Computed values

CrSbF₁₀ [P2₁/c] by r2SCAN+U+rVV10 → gap slope with pressure -27.2 meV/GPa, computed gap slope with log volume 0.47 eV, computed least direct gap slope with log volume 0.42 eV, log moment slope with log volume -0.03, hydrostatic bulk modulus 17.1 GPa
BaPdPtBi2 [P21/m] by r2SCAN+rVV10 → permittivity at 633 nm (ε1) -1.4, permittivity at 633 nm (ε2) 12
Sc₆NiRu [I4/mmm] by r²SCAN → plasma frequency 2.36 eV, rms Fermi velocity 2.59 ×10⁵ m/s, resistivity times mean free path 24.7 ×10⁻¹⁶ Ω m², lowest plasma frequency 2.08 eV, highest plasma frequency 2.49 eV, resistivity times mean free path along best axis 22.7 ×10⁻¹⁶ Ω m²
NaEuHgSb [F-43m], 151Eu Mössbauer spectroscopy by r2SCAN+rVV10 → isomer shift against EuF3 (Eu) -9.8 mm/s, quadrupole coupling (Eu) 0.00 mm/s